Crystal  Case  Functional  Remark  Initial-state O 1s binding-energy shift (relative to its element's mean in the defect-free film) [eV]  Initial-state O 1s binding-energy shift (relative to the same atom without the defect) [eV]
a-GaZnO (Ga:Zn = 5:1)  O atom (bonded to 3 Ga; 3.02 Å from the defect) at interstitial H (charge -1; as H on metal; nearest metals Ga at 1.6 Å, Ga at 2.6 Å, Ga at 2.7 Å, Ga at 2.8 Å and Zn at 2.9 Å)  r2SCAN meta-GGA  not checked against measurements; a learned potential made the glass; usually not the lowest form at this charge; without the cell's charged background, about 0.2 eV higher per unit of positive charge; with the core hole its sign may differ  -0.29  -0.07
amorphous In-Ga-Zn oxide (In:Ga:Zn = 3:2:1)  O atom (bonded to 3 In; 2.84 Å from the defect) at interstitial H (charge -1; as a hydroxyl; nearest metals Ga at 2.3 Å, In at 2.3 Å, In at 2.6 Å, In at 2.9 Å and Ga at 2.9 Å)  r2SCAN meta-GGA  not checked against measurements; a learned potential made the glass; it may ionize in a larger cell; metals trap two of the electrons, and in HSE06 such forms are almost never as stable as charge +1; without the cell's charged background, about 0.2 eV higher per unit of positive charge; with the core hole its sign may differ  -0.37  0.08